Computed values

Calculations on interstitial O at the Σ11 (113)[1-10] symmetric tilt grain boundary in L12 Al3Sc (area per solute atom of 1.11 nm²) with PBEsol (remark: not checked against measurements) yield a Rice-Wang change in cleavage work per impurity atom (negative when embrittling), impurity at its minimum-energy site on either cleaved surface of -0.40 eV.
Calculations on NiAl (CsCl prototype), Σ5 (210)[001] symmetric tilt GB, Si on Ni site (area per solute atom of 0.73 nm²) with PBEsol (remark: not checked against measurements) yield a Rice-Wang change in cleavage work per impurity atom (negative when embrittling), impurity at its minimum-energy site on either cleaved surface of -1.03 eV.
With RPBE, we obtain for Re at the W Σ3 (112) symmetric tilt GB with [1-10] tilt axis (bcc) (area per solute atom of 0.74 nm²) (remark: only its sign in r2SCAN was checked against measurements) a Rice-Wang change in cleavage work per impurity atom (negative when embrittling), impurity at its minimum-energy site on either cleaved surface of -0.17 eV.
Calculations on Mn at the Mo(110)/Si-terminated 3C-SiC(111) coincidence interface (interfacial solute density of one atom per 0.84 nm², 6:5 surface cells in coincidence at 19.5°, SiC side strained by 2.3% and 0.2%) with RPBE (remark: the same calculation in r2SCAN missed its lab check; an idealized interface, with no sites tried inside the SiC; includes a transfer of charge that parted faces wouldn't have) yield a free-surface minus interface segregation energy per solute atom (Rice-Wang, negative = embrittling), with the solute on the SiC fracture surface of -0.19 eV.